Computed values

Cu (fcc) sigma-3 (112)[1-10] symmetric tilt grain boundary containing Pt, on the most open Cu site of the GB, 1 solute/0.63 nm² by DFT-r2SCAN (remark: this method missed its lab check) -> solute binding energy relative to a substitutional site in bulk Cu, negative if bound -0.14 eV
Re at the coincidence-site interface formed by joining Cu(111) to Ru(0001), solute substituted into the most open Cu site, one per 0.72 nm², 13:12 surface cells matched, rotation angle 16.1°, Ru strains -2.7% and -2.7% by DFT-r2SCAN (remark: not checked against measurements; an idealized interface, with no sites tried inside the Ru) -> solute binding energy relative to a substitutional site in bulk Cu, negative if bound -0.89 eV
Mg at the coincidence interface of Cu(001) with TiN(001), substituting for Cu 0.8 Å from the interface plane, one solute atom per 0.83 nm², matched at 13:9 surface cells, rotated by 33.7°, TiN strained by 1.5% and 1.5% by DFT-r2SCAN (remark: not checked against measurements; an idealized interface, with no sites tried inside the TiN) -> solute binding energy relative to a substitutional site in bulk Cu, negative if bound -0.44 eV